Computed values

In2GeTe (I-42d); DFT-PBEsol; incompressibility: 42 GPa
delta-GaSe (#186), orbitals: Ga Se; r2SCAN+rVV10; Ga p contribution to the monolayer conduction band minimum: 21 %; monolayer CBM Se(s) fraction: 22 %; Se p contribution to the monolayer conduction band minimum: 23 %
Sc2Ti2O7 (Fd-3m); DFT-HSE06; calculated band gap: 3.97 eV
calcium ferrite-type SrIn₂O₄, Cu incorporated on the In sublattice (CuIn); r2SCAN, against HSE06's band edges; donor ionisation energy (E_C − E_D): 2.61 eV; acceptor ionization energy: 2.01 eV; energy separation between the deepest defect level and the nearest band edge: 1.45 eV